Computed values

We ran LAK with a full core hole on r2SCAN geometries on an O atom (neighbours Zn at 1.94 Å (which has 4 O), Zn at 1.97 Å (4 O), Zn at 2.13 Å (4 O), In at 2.13 Å (6 O)) in amorphous oxide with a metal composition of In:Ga:Zn = 1:1:4 (defect-free, quenched sample 1, 1 eV broadening, energy scale calibrated to ZnO's measured peak) (remark: not checked against measurements; a learned potential made the glass) and found that its O K-edge XANES peak height (absolute cross section, peak 1 of 2) is 0.99 Mb and its O K-edge absorption cross section at the 2nd of 2 peaks is 0.87 Mb. When the reaction N-H* + Mo(MeCp)(CO)2(NO) → N-Mo(CO)2(NO)* + MeCpH (Mo(MeCp)(CO)2(NO) = dicarbonyl(methylcyclopentadienyl)(nitrosyl)molybdenum) at a full inhibitor layer of acetic acid (bound by AcOH + NH2* → C2H3O2* + NH3; 4.3 per nm²), less one molecule per cell, on NH$_{2}$/NH-terminated amorphous Si$_{3}$N$_{4}$ (4.3 NH$_{2}$/nm², 4.3 NH/nm²) (1.16 nm² cell, gas at 10 Pa) is calculated with transition-state theory on ωB97M-V//r2SCAN+rVV10 (remark: not checked against measurements; its edge-sharing tetrahedra may be unusually reactive; one patch of a glass that a learned potential made; the slab has a lower form; with estimated vibrations), the log10(k/s⁻¹) from the adsorbed state at 250 °C is -13.0. We ran transition-state theory on r2SCAN+rVV10 on the etch step (*O)3Si(OH) + HF(g) → (*O)3SiF + H2O(g) (HF replacing OH) on amorphous SiO$_{2}$ surface with 1.4 free OH/nm² (at the Si that starts bonded to O at 1.62, O at 1.64, O at 1.64 and O at 1.66 Å, whose 1.62 Å bond breaks, 1.45 nm² cell) (remark: this method missed its lab check on barriers; one patch of a glass that a learned potential made; one site of one small amorphous model; other bonds change too; the surface is metastable, as it has a lower form) and found that its log10 of the reaction rate per free site in s⁻¹ from the gas phase at 1 Torr and 25 °C is -7.1, its log10 of the reaction rate per free site in s⁻¹ from the gas phase at 1 Torr and 250 °C is -3.2, its log10 of the reaction rate per free site in s⁻¹ from the gas phase at 1 Torr and 600 °C is -1.1, its base-10 logarithm of the first-order rate constant in s⁻¹ for reaction of the adsorbed reactant at 25 °C is -4.2, its base-10 logarithm of the first-order rate constant in s⁻¹ for reaction of the adsorbed reactant at 250 °C is 2.6 and its base-10 logarithm of the first-order rate constant in s⁻¹ for reaction of the adsorbed reactant at 600 °C is 6.2. We ran scalar-relativistic LDA on the isolated neutral Li–V diatomic system (lowest electronic state found, relative to the separate atoms) (remark: not checked against measurements) and found that its interaction energy ΔE$_{int}$ at 0.07 Å is 8778.5 eV, its interaction energy ΔE$_{int}$ at 0.1 Å is 5195.3 eV, its interaction energy ΔE$_{int}$ at 0.125 Å is 3662.8 eV, its interaction energy ΔE$_{int}$ at 0.15 Å is 2717.5 eV, its interaction energy ΔE$_{int}$ at 0.2 Å is 1634.7 eV and its interaction energy ΔE$_{int}$ at 0.25 Å is 1044.3 eV. We ran rev-vdW-DF2//r2SCAN+rVV10 on HfI4 adsorbed on a full inhibitor layer of trimethoxy(propyl)silane (bound by Si(nPr)(OMe)3 → SiC6H15O3* + ½ H2; 1.9 per nm²), less one molecule per cell, on bare Ru(0001) surface (1.57 nm² cell) (remark: not checked against measurements) and found that its adsorption energy of the intact molecule, negative when bound is -4.55 eV. We ran ωB97M-V//r2SCAN+rVV10 on bis(ethylcyclopentadienyl)ruthenium adsorbed on a full inhibitor layer of aniline (bound by aniline + OH* → C6H6N* + H2O; 4.2 per nm²), less one molecule per cell, on amorphous HfO$_{2}$ film surface with an areal OH density of 6.7/nm² (1.19 nm² cell) (remark: not checked against measurements; one patch of a glass that a learned potential made) and found that its adsorption energy of the intact molecule, negative when bound is -0.94 eV. We ran harmonic transition-state theory on optB88-vdW//rev-vdW-DF2 on SiHCl* → SiH* + Cl* on Ni/Si-terminated NiSi(111) (remark: the same calculation in rev-vdW-DF2 missed its lab check on barriers) and found that its log₁₀ of the forward rate constant k$_{f}$ (s⁻¹) at 200 °C is 8.5, its log₁₀ of the forward rate constant k$_{f}$ (s⁻¹) at 300 °C is 9.1, its log₁₀ of the forward rate constant k$_{f}$ (s⁻¹) at 400 °C is 9.6 and its log10 of the reverse reaction rate per site in s⁻¹ at unit coverages and 300 °C is 2.0. When an AbA BcB CaC AbA BcB CaC homostructure of 6 MoS$_{2}$ layers (sites lettered from the bottom, anions in capitals) is calculated with r2SCAN+rVV10 (remark: not checked against measurements), the contribution of layer 5 from the bottom to the conduction band minimum is 0.00 % and the contribution of layer 6 from the bottom to the conduction band minimum is 0.00 %. We ran GGA-PBEsol on polar orthorhombic (Pca21) Hf0.5Zr0.5O2 with Sc on 18.8% of the cation sites and compensating vacancies on 4.69% of the O sites (stress-free, one quasi-random Hf13Zr13Sc6O61 cell, single domain, axis 1 the long one and 3 along the polarization as counted from fluorite) (remark: not checked against measurements; the polar phase is strongly distorted; a more distorted form of the stress-free polar phase is lower) and found that its elastic modulus C44 is 62 GPa, its elastic modulus C55 is 53 GPa and its elastic modulus C66 is 76 GPa. We ran DFT-LDA on the tetragonal polymorph of HfO$_{2}$ (P42/nmc) with 3.12% of its cation sites taken by Ba and 6.25% by Nb (stress-free, one quasi-random Hf29Nb2BaO64 cell) (remark: not checked against measurements; the tetragonal cell is distorted, and is tetragonal only on average) and found that its mean electronic dielectric constant is 5.31. We ran r2SCAN ΔSCF on r2SCAN+rVV10 geometries on a Cl atom (bonded to Hf) of intact adsorbed HfCl4 on pristine W(110) (coverage 0.88 per nm²) (remark: not checked against measurements) and found that its Cl 2p3/2 BE shift, initial-state part (adsorbate-free surface WF added, reference: Cl bonded to Hf in gas-phase HfCl$_{4}$) is -0.96 eV. When GaN (wurtzite), Ca content 25% and Ti content 25% of cation sites (stress-free, one quasi-random Ga24Ca12Ti12N48 cell) is calculated with r²SCAN (remark: not checked against measurements), the squared thickness-mode coupling factor k_t² is 7.6 %. We ran LAK on r2SCAN geometries on an O atom (bonded to 3 In and 1 Zn; 3.82 Å from the defect) at interstitial H (charge +1; as a hydroxyl; nearest metals In at 2.3 Å, Zn at 2.5 Å, In at 2.6 Å, In at 2.6 Å and In at 2.9 Å) in amorphous In-Zn oxide (In:Zn = 1:1) (remark: such values missed their lab check; a learned potential made the glass) and found that its ¹⁷O quadrupolar coupling constant C_Q is 2.11 MHz. We ran LAK on r2SCAN geometries on an In atom (bonded to 6 O; 3.39 Å from the defect) at interstitial H (charge -1; as H on metal; nearest metals In at 1.8 Å, In at 1.9 Å, Zn at 2.6 Å, Ga at 2.8 Å and In at 3.4 Å) in low-density amorphous InGaZnO$_{4}$ (5.24 g/cm³) (remark: such values missed their lab check, which had only other elements; a learned potential made the glass; usually not the lowest form at this charge; includes a lasting rearrangement of the glass) and found that its ¹¹⁵In quadrupolar coupling constant C_Q is 78 MHz. When a surface O atom (bonded to In, and to Hf of the adsorbate; accepting an H bond from O; 0.7 Å above the adsorbate-free surface's top heavy atom) beside the adsorbed product of the step O-H* + Hf(NEtMe)4 → O-Hf(NEtMe)3* + HNEtMe on bixbyite-phase In$_{2}$O$_{3}$(111) after hydroxylation, with 3.4 OH/nm² in bridging positions (coverage 0.56 per nm²) is calculated with HSE06 ΔSCF on r2SCAN+rVV10 geometries (remark: its lab check passed, but had no case like this; the product may have lower forms; less sure, as electrons probably drifted into a level that the hole pulls down), the O 1s BE (vs. E$_{vac}$ of the adsorbate-free surface, one-point calibration to experiment) is 533.51 eV and the XPS chemical shift of O 1s from the substrate component is -0.31 eV. When the isolated neutral Ti–Cd diatomic system (lowest electronic state found, positive if the Cd end is positive) is calculated with scalar-relativistic r2SCAN, the dipole moment at R = 1.3 Å is -5.46 D, the dipole moment at R = 1.4 Å is -5.42 D, the dipole moment at R = 1.5 Å is -2.10 D, the dipole moment at R = 1.6 Å is -1.90 D, the dipole moment at R = 1.8 Å is -1.43 D and the dipole moment at R = 2 Å is -0.97 D.